Bi2TmO4Cl (P4/mmm) was studied in r²SCAN+SOC, where its intrinsic carrier density at 900 K equals 1.3e+15 per cm³.

InSbS (Cm) was studied in HSE06+SOC, where its intrinsic carrier density at 600 K equals 2.6e+14 per cm³ and its intrinsic carrier density at 900 K equals 2.7e+16 per cm³.

Within HSE06+SOC, ZnIn2SnSb4 (zinc indium tin antimonide) (I-42m) is found to have an intrinsic carrier density at 300 K of 1.1e+16 per cm³, an intrinsic carrier density at 600 K of 3.3e+17 per cm³ and an intrinsic carrier density at 900 K of 2e+18 per cm³.

BiAl2S4 (bismuth aluminum sulfide) (P4/nnc) was studied in r²SCAN+SOC, where its intrinsic carrier density at 900 K equals 2.1e+15 per cm³.

ThAl4C4 (thorium aluminum carbide) (I4/m) was studied in r²SCAN+SOC (remark: The undoped crystal's own electrons and holes change the coefficient by 10 μV/K or more up to 10¹⁹ per cm³ at 300 K, up to 10²⁰ at 600 K and up to 10²⁰ at 900 K, and the second set's often at heavier doping and lower temperature too. Those values, of which some even have their sign reversed, hang on the gap, and on giving electrons and holes the same relaxation time. r2SCAN usually makes a gap too narrow. HSE06 gives these bands a gap of 0.35 eV), where its intrinsic carrier density at 300 K equals 2.4e+18 per cm³, its intrinsic carrier density at 600 K equals 2.9e+19 per cm³ and its intrinsic carrier density at 900 K equals 8.9e+19 per cm³.

intermetallic PtBe5 (F-43m) was studied in HSE06+SOC, where its intrinsic carrier density at 300 K equals 7.6e+16 per cm³, its intrinsic carrier density at 600 K equals 6.2e+18 per cm³ and its intrinsic carrier density at 900 K equals 3.5e+19 per cm³.

SrPtGe3 (strontium platinum germanide) (I4mm) was studied in HSE06+SOC, where its intrinsic carrier density at 300 K equals 3.2e+21 per cm³, its intrinsic carrier density at 600 K equals 3.3e+21 per cm³ and its intrinsic carrier density at 900 K equals 3.3e+21 per cm³.

Within r²SCAN+SOC, Sc2Rh5GaB2 (scandium rhodium gallium boride) (P4/mbm) (remark: The undoped crystal's own electrons and holes change the coefficient by 10 μV/K or more up to 10²¹ per cm³ at 300 K, up to 10²¹ at 600 K and up to 10²¹ at 900 K, and the second set's often at heavier doping and lower temperature too. Those values hang on the overlap, and on giving electrons and holes the same relaxation time. r2SCAN can close a real gap. HSE06 gives these bands no gap) is found to have an intrinsic carrier density at 300 K of 1.4e+21 per cm³, an intrinsic carrier density at 600 K of 1.5e+21 per cm³ and an intrinsic carrier density at 900 K of 1.7e+21 per cm³.

SrBiCuSe3 (strontium bismuth copper selenide) (P21/m) was studied in r²SCAN+SOC (remark: The undoped crystal's own electrons and holes change the coefficient by 10 μV/K or more up to 10¹⁸ per cm³ at 300 K, up to 10¹⁹ at 600 K and up to 10²⁰ at 900 K, and the second set's often at heavier doping and lower temperature too. Those values, of which some even have their sign reversed, hang on the gap, and on giving electrons and holes the same relaxation time. r2SCAN usually makes a gap too narrow. HSE06 gives these bands a gap of 0.93 eV), where its intrinsic carrier density at 300 K equals 8.6e+16 per cm³, its intrinsic carrier density at 600 K equals 5.7e+18 per cm³ and its intrinsic carrier density at 900 K equals 2.8e+19 per cm³.

stannite-type SnCdCu2Te4 was studied in r²SCAN+SOC (remark: The undoped crystal's own electrons and holes change the coefficient by 10 μV/K or more up to 10¹⁹ per cm³ at 300 K, up to 10²⁰ at 600 K and up to 10²⁰ at 900 K, and the second set's often at heavier doping and lower temperature too. Those values, of which some even have their sign reversed, hang on the gap, and on giving electrons and holes the same relaxation time. r2SCAN usually makes a gap too narrow. HSE06 gives these bands a gap of 0.51 eV), where its intrinsic carrier density at 300 K equals 2.5e+18 per cm³, its intrinsic carrier density at 600 K equals 1.3e+19 per cm³ and its intrinsic carrier density at 900 K equals 3.2e+19 per cm³.

Within HSE06+SOC, intermetallic CaZnSn (P63/mmc) is found to have an intrinsic carrier density at 300 K of 1.3e+20 per cm³, an intrinsic carrier density at 600 K of 1.5e+20 per cm³ and an intrinsic carrier density at 900 K of 2e+20 per cm³.

Within r²SCAN+SOC, Sb2S3 (C2/m) (remark: The undoped crystal's own electrons and holes change the coefficient by 10 μV/K or more up to 10¹⁸ per cm³ at 900 K, and the second set's often at heavier doping and lower temperature too. Those values hang on the gap, and on giving electrons and holes the same relaxation time. r2SCAN usually makes a gap too narrow. HSE06 gives these bands a gap of 1.69 eV) is found to have an intrinsic carrier density at 900 K of 6.3e+16 per cm³.

Within r²SCAN+SOC, InCu2BSe4 (I-4) (remark: The undoped crystal's own electrons and holes change the coefficient by 10 μV/K or more up to 10¹⁸ per cm³ at 900 K, and the second set's often at heavier doping and lower temperature too. Those values hang on the gap, and on giving electrons and holes the same relaxation time. r2SCAN usually makes a gap too narrow. HSE06 gives these bands a gap of 1.63 eV) is found to have an intrinsic carrier density at 600 K of 4.5e+15 per cm³ and an intrinsic carrier density at 900 K of 1.9e+17 per cm³.

Within HSE06+SOC, In4CdP4Se (R3m) is found to have an intrinsic carrier density at 900 K of 7.9e+15 per cm³.

Within r²SCAN+SOC, Zn2SnTe4 (zinc tin telluride) (P-42m) (remark: The undoped crystal's own electrons and holes change the coefficient by 10 μV/K or more up to 10¹⁹ per cm³ at 300 K, up to 10²⁰ at 600 K and up to 10²⁰ at 900 K, and the second set's often at heavier doping and lower temperature too. Those values, of which some even have their sign reversed, hang on the gap, and on giving electrons and holes the same relaxation time. r2SCAN usually makes a gap too narrow. HSE06 gives these bands a gap of 0.19 eV) is found to have an intrinsic carrier density at 300 K of 3.1e+18 per cm³, an intrinsic carrier density at 600 K of 1.5e+19 per cm³ and an intrinsic carrier density at 900 K of 3.5e+19 per cm³.

BiAgP2S6 (P-1) was studied in HSE06+SOC, where its intrinsic carrier density at 900 K equals 1e+16 per cm³.

CaSn2O3 (calcium tin oxide) (Pnma) was studied in r²SCAN+SOC, where its intrinsic carrier density at 900 K equals 3.2e+15 per cm³.

Ag3SbSe2S2 (C2) was studied in r²SCAN+SOC (remark: The undoped crystal's own electrons and holes change the coefficient by 10 μV/K or more up to 10¹⁸ per cm³ at 600 K and up to 10¹⁹ at 900 K, and the second set's often at heavier doping and lower temperature too. Those values, of which some even have their sign reversed, hang on the gap, and on giving electrons and holes the same relaxation time. r2SCAN usually makes a gap too narrow. HSE06 gives these bands a gap of 1.07 eV), where its intrinsic carrier density at 300 K equals 1.2e+14 per cm³, its intrinsic carrier density at 600 K equals 1.1e+17 per cm³ and its intrinsic carrier density at 900 K equals 1.7e+18 per cm³.

Within HSE06+SOC, Hg5Te4Se (R3m) is found to have an intrinsic carrier density at 300 K of 2e+18 per cm³, an intrinsic carrier density at 600 K of 6.9e+18 per cm³ and an intrinsic carrier density at 900 K of 1.5e+19 per cm³.

spinel Sn3N4 (Fd-3m) was studied in r²SCAN+SOC (remark: The undoped crystal's own electrons and holes change the coefficient by 10 μV/K or more up to 10¹⁹ per cm³ at 900 K, and the second set's often at heavier doping and lower temperature too. Those values, of which some even have their sign reversed, hang on the gap, and on giving electrons and holes the same relaxation time. r2SCAN usually makes a gap too narrow. HSE06 gives these bands a gap of 1.64 eV), where its intrinsic carrier density at 600 K equals 1.4e+16 per cm³ and its intrinsic carrier density at 900 K equals 4.8e+17 per cm³.

Within HSE06, BiSb7Te12 (C2/m) is found to have an intrinsic carrier density at 300 K of 1.5e+14 per cm³, an intrinsic carrier density at 600 K of 1e+17 per cm³ and an intrinsic carrier density at 900 K of 1.8e+18 per cm³.

BiCu2AlSe4 (bismuth copper aluminum selenide) (I-42m) was studied in r²SCAN+SOC (remark: The undoped crystal's own electrons and holes change the coefficient by 10 μV/K or more up to 10¹⁹ per cm³ at 300 K, up to 10²⁰ at 600 K and up to 10²⁰ at 900 K, and the second set's often at heavier doping and lower temperature too. Those values hang on the gap, and on giving electrons and holes the same relaxation time. r2SCAN usually makes a gap too narrow. HSE06 gives these bands a gap of 0.38 eV), where its intrinsic carrier density at 300 K equals 3.7e+18 per cm³, its intrinsic carrier density at 600 K equals 3.5e+19 per cm³ and its intrinsic carrier density at 900 K equals 9.7e+19 per cm³.

Within HSE06+SOC, AgCuTiTe3 (silver copper titanium telluride) (C2/m) is found to have an intrinsic carrier density at 300 K of 7.9e+15 per cm³, an intrinsic carrier density at 600 K of 1.7e+18 per cm³ and an intrinsic carrier density at 900 K of 1.3e+19 per cm³.

Within r²SCAN+SOC, Ba3Te2S (P-3m1) is found to have an intrinsic carrier density at 900 K of 2.5e+15 per cm³.

InSnSbSe (R3m) was studied in HSE06+SOC, where its intrinsic carrier density at 300 K equals 3.8e+19 per cm³, its intrinsic carrier density at 600 K equals 4.6e+19 per cm³ and its intrinsic carrier density at 900 K equals 5.9e+19 per cm³.

AuAsTe (Pca21) was studied in HSE06+SOC, where its intrinsic carrier density at 600 K equals 5.6e+16 per cm³ and its intrinsic carrier density at 900 K equals 1.3e+18 per cm³.

BaAgAuSe2 (barium silver gold selenide) (Cmme) was studied in r²SCAN+SOC (remark: The undoped crystal's own electrons and holes change the coefficient by 10 μV/K or more up to 10¹⁸ per cm³ at 900 K, and the second set's often at heavier doping and lower temperature too. Those values hang on the gap, and on giving electrons and holes the same relaxation time. r2SCAN usually makes a gap too narrow. HSE06 gives these bands a gap of 1.26 eV), where its intrinsic carrier density at 600 K equals 9.6e+15 per cm³ and its intrinsic carrier density at 900 K equals 3.3e+17 per cm³.

Within r²SCAN+SOC, In2AlP3 (indium aluminum phosphide) (I-4m2) is found to have an intrinsic carrier density at 900 K of 8.4e+14 per cm³.

TlP5 (Pmc21) was studied in HSE06+SOC, where its intrinsic carrier density at 900 K equals 7.3e+15 per cm³.

Rb2C6O4Br2·2H2O (P21/c) was studied in r²SCAN+SOC (remark: The undoped crystal's own electrons and holes change the coefficient by 10 μV/K or more up to 10¹⁸ per cm³ at 900 K, and the second set's often at heavier doping and lower temperature too. Those values hang on the gap, and on giving electrons and holes the same relaxation time. r2SCAN usually makes a gap too narrow. HSE06 gives these bands a gap of 2.29 eV), where its intrinsic carrier density at 900 K equals 1.1e+17 per cm³.

In2Te3 (Imm2) was studied in HSE06+SOC, where its intrinsic carrier density at 600 K equals 3.6e+15 per cm³ and its intrinsic carrier density at 900 K equals 1.5e+17 per cm³.

Cd4TeSe3 (Pmm2) was studied in HSE06+SOC, where its intrinsic carrier density at 600 K equals 1.6e+14 per cm³ and its intrinsic carrier density at 900 K equals 1.4e+16 per cm³.